Simulation summary

* InAl2P2As (space group Imm2): GFN1-xTB (tight binding) softest optical mode frequency at q = 0 (negative if unstable) 45.63 cm-1